Computed values

Crystal & Space group & Functional & Colour CIELAB (L*) & Colour CIELAB (a*) & Colour CIELAB (b*) & Colour CIELAB (C*) \\
\hline
Pt3Pa & No. 194 & r2SCAN meta-GGA & 74 & 3 & -2 & 4 \\
Sn2AgSbTe4 & No. 10 & r²SCAN+rVV10 & 83 & 5 & -2 & 5 \\
SnPd2Ca2 & No. 15 & r2SCAN meta-GGA & 80 & 0.00 & 7 & 7 \\
Ga5Ca2Ge & No. 63 & r2SCAN meta-GGA & 81 & 0.00 & -2 & 2 \\
Ga3Y & No. 166 & r2SCAN meta-GGA & 86 & 0.00 & 1 & 1 \\
Ca2PdGa2 & C2/m & r2SCAN meta-GGA & 81 & 1 & 2 & 2 \\
NiZrBN & No. 129 & r2SCAN meta-GGA & 73 & 2 & 8 & 8 \\
AlNi9Cr2 & No. 123 & r2SCAN meta-GGA & 86 & -1 & 3 & 3 \\
CuPt2Pd6 & No. 12 & r2SCAN meta-GGA & 88 & 0.00 & 6 & 6 \\
AuHf4C2As & No. 187 & r2SCAN meta-GGA & 68 & 3 & 1 & 3 \\
Ru (ruthenium) & No. 166 & r2SCAN meta-GGA & 89 & -1 & -1 & 1 \\
cubic barium bismuthate & No. 225 & r2SCAN meta-GGA & 36 & 21 & -9 & 23 \\
InVRu2 & No. 123 & r2SCAN meta-GGA & 81 & 2 & -2 & 3 \\
AuSiTe & Pnma & r²SCAN+rVV10 & 68 & 4 & 2 & 5 \\
Heusler GaNbCo2 & - & r2SCAN meta-GGA & 81 & -1 & -3 & 3 \\
Sc3Ni8Sn & R3m & r2SCAN meta-GGA & 80 & 0.00 & 1 & 1 \\
Rh3Tl2NaO8 & No. 160 & r2SCAN meta-GGA & 55 & 1 & -10 & 10 \\
LaSnO & P4/nmm & r2SCAN meta-GGA & 73 & 2 & -8 & 8 \\
SrCaAgZn & Amm2 & r2SCAN meta-GGA & 86 & -1 & 7 & 7 \\
VCrMn & P4mm & r2SCAN meta-GGA & 76 & 2 & 1 & 2 \\
Ca3Al2Ge2 & C2/m & r2SCAN meta-GGA & 72 & 2 & -2 & 3 \\
RuCo3Y2 & No. 166 & r2SCAN meta-GGA & 81 & -2 & 0.00 & 2 \\
Ti4HfN4 & No. 87 & r2SCAN meta-GGA & 85 & -4 & 10 & 10 \\
IrMgLaSi2 & No. 119 & r2SCAN meta-GGA & 74 & -2 & 5 & 5 \\
BaNi2Si2 & P4/nmm & r2SCAN meta-GGA & 76 & -2 & 7 & 8 \\
PtRuNb6 & No. 200 & r2SCAN meta-GGA & 85 & -1 & 2 & 3 \\
MoTi4C4 & No. 87 & r2SCAN meta-GGA & 74 & 1 & 1 & 2 \\
PdIrYCa & No. 216 & r2SCAN meta-GGA & 82 & -1 & 13 & 13 \\
Cu2Ni7Y3 & No. 166 & r2SCAN meta-GGA & 81 & 1 & 3 & 3 \\
AlIrCoSc & No. 216 & r2SCAN meta-GGA & 74 & -6 & 5 & 8 \\
Hf2Co2Al & Immm & r2SCAN meta-GGA & 79 & 2 & 3 & 4 \\
Mg2YLa5 & No. 139 & r2SCAN meta-GGA & 85 & 1 & 0.00 & 1 \\